Calculated properties

Ti3Co2Ni2Si5 (space group Pmm2) by PBEsol (remark: doubtful: it includes the strain energy of another functional's geometry) -> formation energy -0.62 eV per atom
ordered Sn0.5Ge0.5S0.5Se1.5 (space group P3m1), -0.8% biaxial strain in the (0001) plane by HSE06@PBE -> theoretical smallest direct gap 1.103 eV